Computed values

| compound | symmetry | functional | remark | result |
|---|---|---|---|---|
| Eu2ZnH4I2 | C2, #5 | DFT-r2SCAN | the magnetic order is undecided | net magnetic moment 1.6 μB/atom |
| Gd6CoCuCd | Immm, #71 | DFT-r2SCAN | - | net magnetic moment 5.1 μB/atom |
| CaAuF5 | P-1 | DFT-r2SCAN | - | formation energy -2.5 eV/atom |
| UOBr | P4/nmm, #129 | r2SCAN+rVV10 | - | volume 20 Å³/atom |